| Formula | Space group | Case | Theory | Result |
|---|---|---|---|---|
| cubic Mo3 Si1 | #223 | vacancy-mediated K diffusion, Mo-site substitutional–vacancy pair, vacancy also on the Mo site | r²SCAN | q_Bader(K) at the transition state 0.45 e; μ(K) at the transition state 0 μB; transition-state relaxation volume 7.7 Å^3; closest K-Mo contact in the saddle-point configuration 2.41 angstrom; closest K-Si contact in the saddle-point configuration 2.77 angstrom |
| hexagonal Re | #194 | vacancy-mediated K diffusion, Re-site substitutional–vacancy pair, vacancy also on the Re site | r²SCAN | q_Bader(K) at the transition state 0.49 e; μ(K) at the transition state 0 μB; transition-state relaxation volume 5.5 Å^3; closest K-Re contact in the saddle-point configuration 2.64 angstrom |